DFT results

When Zn<sub>5</sub>Te<sub>2</sub>SSe<sub>2</sub> in P1 (P1 ordering, 61% unlike pairs) is calculated with hybrid DFT (HSE06), the atomic volume is 24.6 Å^3/atom.